Formula; Space group; Case; Method; Remark; E_vac − E_VBM [eV]
triclinic F1 La1 O3 Se1; P1̄, No. 2; (100) slab, thickness t = 9.2 Å; HSE06 hybrid DFT; -; 7.89
InGa3Se4; -; Al substituting for Ga (site 3 of 3) in a sheet, 1 in 12; HISS; -; 6.65
trigonal Ag2 Sr1 Te2; P3̄m1, No. 164; (101̄1) slab, thickness t = 7.1 Å; HISS; -; 5.15
tetragonal Ba1 F1 Mg1 P1; P4/nmm, No. 129; (101) slab, thickness t = 7.8 Å; DFT (PBEsol); -; 4.49
rhombohedral Nb2 O3; R3̄, No. 148; (101̄1) slab, thickness t = 12.5 Å; DFT (PBEsol); -; 4.49
tetragonal Fr1 Li1 Po1; P4/nmm, No. 129; (100) slab, thickness t = 15.4 Å; DFT (PBEsol); -; 3.76
Ca2ZrO4; Pbam; (010) surface, 19.6 Å film; HSE06 hybrid DFT; -; 5.78
hexagonal Al3 As1 Sb2; P6₃mc, No. 186; (101̄0) slab, thickness t = 3.7 Å; rSCAN; -; 5.41
triclinic Cu1 Nb2 O6; P1̄, No. 2; (100) slab, thickness t = 14.6 Å; HLE16; not the ground state; 8.19
rhombohedral As1 In1 Te1 Zn1; R3m, No. 160; (112̄0) slab, thickness t = 10.7 Å; r2SCAN meta-GGA; -; 5.26
trigonal In1 Si1 Te3; P3̄1m, No. 162; atomically thin sheet, 3 monolayers; GAM; -; 5.02
CdHg2SeTe2; Imm2; (100) surface, 6.8 Å film; DFT-LDA; -; 5.19
monoclinic Ga2 P1 Sb1; Cm, No. 8; (010) slab, thickness t = 10.2 Å; PBEsol+D3(BJ); -; 4.84
rhombohedral Cl6 Nb1 Rb1; R3̄, No. 148; (112̄0) slab, thickness t = 4.7 Å; N12-SX; -; 8.32
InGeTe3; P-31m; sheet, 4 layers; r²SCAN+D3(BJ); -; 5.44
orthorhombic Hg1 S2 Zn1; Pna2₁, No. 33; (100) slab, thickness t = 10.2 Å; HSE06 hybrid DFT; -; 6.37
hexagonal Ge1 Sn1 Sr2 Zn2; P6̄m2, No. 187; (112̄0) slab, thickness t = 4.5 Å; r2SCAN meta-GGA; -; 3.29
rhombohedral Hg1 S2 Te3 Zn4; R3m, No. 160; (112̄0) slab, thickness t = 6.2 Å; DFT (PBEsol); -; 5.42
orthorhombic Hf1 S4 Sr2; Pbam, No. 55; (100) slab, thickness t = 7.3 Å; r2SCAN meta-GGA; -; 4.94
orthorhombic As1 Bi1 Sr3; Pmmn, No. 59; (100) slab, thickness t = 4.8 Å; HSE06 hybrid DFT; -; 2.96
GeBi2S4; R-3m; sheet, 2 layers; rVV10; -; 6.09
monoclinic Ge1 O6 Pd2; C2/m, No. 12; atomically thin sheet, 3 monolayers; rVV10; -; 8.01
Ba2SrS3; Immm; (010) surface, 9.3 Å film; vdW-DF3-opt2; -; 4.51
orthorhombic Al2 P1 Sb1; Pmc2₁, No. 26; (110) slab, thickness t = 10.6 Å; HSE06 hybrid DFT; -; 5.66
tetragonal Ag2 Ge1 Mg1 Te4; I4̄2m, No. 121; (100) slab, thickness t = 6.3 Å; r2SCAN meta-GGA; -; 5.63
orthorhombic Cd1 S3 Te2 Zn4; Imm2, No. 44; (010) slab, thickness t = 6.1 Å; DFT (PBEsol); -; 4.80
orthorhombic Li1 O1; Pnma, No. 62; (001) slab, thickness t = 12.3 Å; HSE12s; -; 5.29
rhombohedral O3 Sn1 Zr1; R3̄, No. 148; atomically thin sheet, layer count 1; r²SCAN+rVV10; -; 5.88
cubic Ba2 Ca1 O6 W1; Fm3̄m, No. 225; (110) slab, thickness t = 11.8 Å; r²SCAN+rVV10; -; 5.31
tetragonal C1 Li2 N2; I4/mmm, No. 139; (100) slab, thickness t = 5.5 Å; PBE0@PBE; -; 6.02
scheelite-type YVO₄; -; (101) slab, thickness t = 4.6 Å; N12; -; 6.78
orthorhombic In3 P2 Sb1; Cmc2₁, No. 36; (110) slab, thickness t = 12.7 Å; vdW-DF3-opt2; -; 5.16